## Ag3 Ru4 W1 (space group I4/mmm)
DFT (PBEsol) results
D(E) averaged from about 0.2 eV below to about 0.2 eV above EF: 1.272 states/eV per atom
Hill-averaged shear modulus GH: 88.44 GPa
Hill Young's modulus EH: 234.5 GPa
second-order elastic constant C11: 325.6 GPa
second-order elastic constant C12: 168.6 GPa
second-order elastic constant C13: 189.9 GPa